Calculated properties

A Ga_As-Liᵢ pair in GaAs (ground-state configuration in each charge state) was studied in DFT-HSE06, where its defect relaxation volume for q = 0 equals 11.7 Å³, its (dE_f/dε_∥)_min over orientations, (001) biaxial strain, tension positive, q = 0 equals -74 meV/%, its upper bound over defect orientations of the formation energy change per unit tensile biaxial strain in the (001) plane, defect charge 0 equals -54 meV/%, its strain derivative of the defect formation energy for uniaxial stress along [110] (tensile strain positive), charge state 0, minimum over defect orientations equals -51 meV/% and its maximum ∂E_form/∂ε over orientations, uniaxial tension along [110] with lateral relaxation, charge state 0 equals -2 meV/%.
Within DFT-HSE06, a Zr_Si-Zr_Si pair in alpha-quartz SiO₂ (ground-state configuration in each charge state) (remark: the pair may not be bound; not checked against measurements) is found to have a defect relaxation volume for q = 0 of 42.9 Å³, a slope of the defect formation energy versus biaxial strain in the (001) plane (tensile positive) for charge state 0 of -170 meV/%, a strain derivative of the defect formation energy for uniaxial stress along [100] (tensile strain positive), charge state 0, minimum over defect orientations of -119 meV/% and a maximum ∂E_form/∂ε over orientations, uniaxial tension along [100] with lateral relaxation, charge state 0 of -57 meV/%.
Within DFT-r2SCAN, B on Mg's site next to Na on Mg's site in MgO (space group Fm-3m) (in its lowest form at each charge) (remark: not checked against measurements) is found to have a relaxation volume at charge +1, Fermi level at the top of the valence band of 8.0 Å³ and a relaxation volume in charge state +1 with the Fermi level at the conduction band minimum of 17.8 Å³.
Brᵢ migration in TiSi (space group Pnma, orthorhombic) (kick-out ground state (Br substituting for Si, the Si ejected), highest-energy transition state for diffusion along [010], 2 Si and 4 Ti neighbours of Br, Ti atoms pushed off their sites) was studied in DFT-r2SCAN (remark: rough, from a coarse k-mesh), where its relaxation volume equals 30.8 Å³.
Sn on Hf's site next to interstitial Cu in monoclinic HfO2 (space group P21/c) (in its lowest form at each charge) was studied in DFT-r2SCAN (remark: not checked against measurements), where its relaxation volume at charge +1, Fermi level at the top of the valence band equals 6.9 Å³, its relaxation volume in charge state +1 with the Fermi level at the conduction band minimum equals 7.8 Å³, its ∂E^f/∂ε_biax, (001) plane, tensile ε > 0, q = +1, EF = VBM equals -76 meV/% and its rate of change of formation energy with axial tensile strain, stress applied along [100] only, charge +1, electron chemical potential at the valence band maximum equals -9 meV/%.
Within DD-r²SCAN, Cl on O's site next to Zr on Al's site in alpha-Al2O3 (space group R-3c) (in its lowest form at each charge) (remark: the pair may not be bound; not checked against measurements) is found to have a relaxation volume at charge +2, Fermi level at the top of the valence band of 20.9 Å³, a relaxation volume in charge state +2 with the Fermi level at the conduction band minimum of 37.0 Å³, a ∂E^f/∂ε_biax, (001) plane, tensile ε > 0, q = +2, EF = VBM of -482 meV/%, a minimum ∂E_form/∂ε over orientations, uniaxial tension along [100] with lateral relaxation, charge state +2, Fermi level at Ev of -211 meV/% and a formation energy change per unit tensile strain under [100] uniaxial stress, highest value over orientations, q = +2, EF at the valence band maximum of -145 meV/%.
A Mg_Si-Hᵢ pair in β-Si₃N₄ (ground-state configuration in each charge state) was studied in DFT-r2SCAN (remark: not checked against measurements), where its defect relaxation volume for q = 0 equals 10.8 Å³.
Within DD-r²SCAN, a Cl_O-Fᵢ pair in monoclinic ZrO₂ (space group P2₁/c, monoclinic) (ground-state configuration in each charge state) (remark: not checked against measurements) is found to have a relaxation volume at charge +2, Fermi level at the top of the valence band of 18.8 Å³, a relaxation volume in charge state +2 with the Fermi level at the conduction band minimum of 19.4 Å³, a ∂E^f/∂ε_biax, (001) plane, tensile ε > 0, q = +2, EF = VBM of -13 meV/% and a rate of change of formation energy with axial tensile strain, stress applied along [100] only, charge +2, electron chemical potential at the valence band maximum of -79 meV/%.
Cl on C's site next to Ti on Si's site in 4H-SiC (space group P63mc) (in its lowest form at each charge) was studied in DD-r²SCAN (remark: not checked against measurements), where its relaxation volume at charge +2, Fermi level at the top of the valence band equals 15.3 Å³, its relaxation volume in charge state +2 with the Fermi level at the conduction band minimum equals 16.2 Å³, its ∂E^f/∂ε_biax, (001) plane, tensile ε > 0, q = +2, EF = VBM equals -614 meV/%, its minimum ∂E_form/∂ε over orientations, uniaxial tension along [100] with lateral relaxation, charge state +2, Fermi level at Ev equals -251 meV/% and its formation energy change per unit tensile strain under [100] uniaxial stress, highest value over orientations, q = +2, EF at the valence band maximum equals -233 meV/%.
An Al_Si-P_Si pair in hafnon (HfSiO₄) (ground-state configuration in each charge state) was studied in HSEsol (remark: not checked against measurements), where its defect relaxation volume for q = 0 equals 2.7 Å³, its slope of the defect formation energy versus biaxial strain in the (001) plane (tensile positive) for charge state 0 equals -31 meV/% and its strain coefficient of the formation energy for uniaxial stress along [100], tension positive, charge state q = 0 equals -15 meV/%.
Within DFT-HSE06, a Be_Ga-Va_As pair in CuAu-type GaInAs₂ (ordered phase of the alloy, minimum-energy defect configuration at each q) (remark: not checked against measurements) is found to have a relaxation volume at charge +2, Fermi level at the top of the valence band of 12.8 Å³, a relaxation volume in charge state +2 with the Fermi level at the conduction band minimum of 46.1 Å³, a ∂E^f/∂ε_biax, (001) plane, tensile ε > 0, q = +2, EF = VBM of -125 meV/%, a lower limit over orientations of the formation energy vs. tensile strain slope, [100] uniaxial stress in the tetragonal setting, charge +2, Fermi energy at the valence band edge of -101 meV/% and a formation energy change per unit tensile strain under uniaxial stress along [100] (tetragonal axes), highest value over orientations, q = +2, EF at the valence band maximum of -21 meV/%.
A N_O-Znᵢ pair in ZnO (ground-state configuration in each charge state) was studied in HSEsol (remark: not checked against measurements), where its relaxation volume at charge +2, Fermi level at the top of the valence band equals 15.9 Å³, its relaxation volume in charge state +2 with the Fermi level at the conduction band minimum equals 20.5 Å³, its ∂E^f/∂ε_biax, (001) plane, tensile ε > 0, q = +2, EF = VBM equals -204 meV/%, its minimum ∂E_form/∂ε over orientations, uniaxial tension along [100] with lateral relaxation, charge state +2, Fermi level at Ev equals -74 meV/% and its formation energy change per unit tensile strain under [100] uniaxial stress, highest value over orientations, q = +2, EF at the valence band maximum equals -46 meV/%.
Within DFT-HSE06, a F_O-Va_O pair in zircon-type ZrSiO₄ (ground-state configuration in each charge state) (remark: not checked against measurements) is found to have a relaxation volume at charge +3, Fermi level at the top of the valence band of 5.3 Å³, a relaxation volume in charge state +3 with the Fermi level at the conduction band minimum of 18.5 Å³, a ∂E^f/∂ε_biax, (001) plane, tensile ε > 0, q = +3, EF = VBM of -92 meV/%, a minimum ∂E_form/∂ε over orientations, uniaxial tension along [100] with lateral relaxation, charge state +3, Fermi level at Ev of -81 meV/% and a formation energy change per unit tensile strain under [100] uniaxial stress, highest value over orientations, q = +3, EF at the valence band maximum of -7 meV/%.
Within DFT-HSE06, a N_O-N_O pair in ZrHfO₄ (space group Pc, monoclinic) (ordered phase of the alloy, minimum-energy defect configuration at each q) (remark: not checked against measurements) is found to have a relaxation volume at charge +3, Fermi level at the top of the valence band of 12.5 Å³ and a relaxation volume in charge state +3 with the Fermi level at the conduction band minimum of 17.8 Å³.
A vacancy of Te next to interstitial H in zinc-blende CdTe (space group F-43m) (in its lowest form at each charge) was studied in DD-r²SCAN (remark: not checked against measurements), where its relaxation volume at charge -1, Fermi level at the top of the valence band equals -40.7 Å³, its relaxation volume in charge state -1 with the Fermi level at the conduction band minimum equals -54.0 Å³, its biaxial strain coefficient of the defect formation energy ((001) plane, tensile positive), lowest value over all orientations, charge state -1, Fermi energy at the valence-band edge equals 25 meV/%, its largest (most positive) strain derivative of the formation energy among defect orientations, (001) biaxial tension, charge state -1, Fermi level at the valence band maximum equals 161 meV/%, its minimum ∂E_form/∂ε over orientations, uniaxial tension along [110] with lateral relaxation, charge state -1, Fermi level at Ev equals 12 meV/% and its formation energy change per unit tensile strain under [110] uniaxial stress, highest value over orientations, q = -1, EF at the valence band maximum equals 82 meV/%.
Within DFT-r2SCAN, I migration by the interstitial mechanism in Pd (space group Fm-3m) (at the highest saddle for diffusion in three dimensions, I next to 8 Pd, host Pd displaced off the lattice sites) (remark: run without spin, though r2SCAN would give the crystal moments; rough, from a coarse k-mesh) is found to have a relaxation volume of 38.4 Å³.
Sn on In's site next to interstitial O in bixbyite In2O3 (space group Ia-3) (in its lowest form at each charge) was studied in DFT-r2SCAN (remark: not checked against measurements), where its relaxation volume at charge -1, Fermi level at the top of the valence band equals 5.5 Å³, its relaxation volume in charge state -1 with the Fermi level at the conduction band minimum equals 0.1 Å³, its biaxial strain coefficient of the defect formation energy ((001) plane, tensile positive), lowest value over all orientations, charge state -1, Fermi energy at the valence-band edge equals -64 meV/%, its largest (most positive) strain derivative of the formation energy among defect orientations, (001) biaxial tension, charge state -1, Fermi level at the valence band maximum equals -53 meV/%, its minimum ∂E_form/∂ε over orientations, uniaxial tension along [110] with lateral relaxation, charge state -1, Fermi level at Ev equals -53 meV/% and its formation energy change per unit tensile strain under [110] uniaxial stress, highest value over orientations, q = -1, EF at the valence band maximum equals 17 meV/%.
Within DFT-r2SCAN, Cl migration by the interstitial mechanism in CoSi (space group P213) (at the highest saddle for diffusion in three dimensions, Cl next to 2 Co and 3 Si, host Co displaced off the lattice sites) (remark: rough, from a coarse k-mesh) is found to have a relaxation volume of 25.7 Å³.
A S_Si-Nᵢ pair in Si (ground-state configuration in each charge state) was studied in DFT-HSE06, where its defect relaxation volume for q = 0 equals 9.5 Å³, its (dE_f/dε_∥)_min over orientations, (001) biaxial strain, tension positive, q = 0 equals -115 meV/%, its upper bound over defect orientations of the formation energy change per unit tensile biaxial strain in the (001) plane, defect charge 0 equals 10 meV/%, its strain derivative of the defect formation energy for uniaxial stress along [110] (tensile strain positive), charge state 0, minimum over defect orientations equals -110 meV/% and its maximum ∂E_form/∂ε over orientations, uniaxial tension along [110] with lateral relaxation, charge state 0 equals 16 meV/%.
Within DD-r²SCAN, a Hf_Ga-Li_Ga pair in monoclinic Ga₂O₃ (ground-state configuration in each charge state) (remark: not checked against measurements) is found to have a relaxation volume at charge -1, Fermi level at the top of the valence band of 10.4 Å³, a relaxation volume in charge state -1 with the Fermi level at the conduction band minimum of 3.2 Å³, a ∂E^f/∂ε_biax, (001) plane, tensile ε > 0, q = -1, EF = VBM of -163 meV/% and a rate of change of formation energy with axial tensile strain, stress applied along [100] only, charge -1, electron chemical potential at the valence band maximum of -42 meV/%.
Within DFT-r2SCAN, a Mg_B-Va_B pair in c-BN (in the energetically most favorable arrangement on its migration route) (remark: the pair may not be bound; not checked against measurements) is found to have a relaxation volume at charge -4, Fermi level at the top of the valence band of 14.8 Å³ and a relaxation volume in charge state -4 with the Fermi level at the conduction band minimum of 12.7 Å³.
Within DFT-HSE06, Sᵢ in bromellite (BeO) (in the energetically most favorable arrangement on its migration route) (remark: a rival form or path lies close; not checked against measurements) is found to have a relaxation volume at charge +2, Fermi level at the top of the valence band of 20.4 Å³ and a relaxation volume in charge state +2 with the Fermi level at the conduction band minimum of 36.4 Å³.
F on O's site next to a vacancy of O in cubic Y2O3 (space group Ia-3) (in the lowest form on its migration path) was studied in DFT-r2SCAN (remark: the pair may not be bound; a rival form or path lies close; an unsure charge correction; not checked against measurements), where its relaxation volume at charge +3, Fermi level at the top of the valence band equals 5.2 Å³ and its relaxation volume in charge state +3 with the Fermi level at the conduction band minimum equals 18.2 Å³.
Within DFT-r2SCAN, Pᵢ in rhombohedral perovskite AlLaO₃ (in the energetically most favorable arrangement on its migration route) (remark: rough, as the host's stress is far from linear; depends on the cell's size; a rival form or path lies close; not checked against measurements) is found to have a relaxation volume at charge -1, Fermi level at the top of the valence band of 30.3 Å³ and a relaxation volume in charge state -1 with the Fermi level at the conduction band minimum of 31.2 Å³.